Computed values

[HSE06] InNTi2 [R3m], in the unit cell of Hf2InN: wavenumber of the lowest-lying optical phonon at the Brillouin zone centre (negative if imaginary) = 61.57 1/cm
[PBEsol] ordered Mg0.6Zn0.4Se [I-4m2], under uniaxial strain of +3% in the [110] direction, other dimensions fixed: calculated E_g = 1.70 eV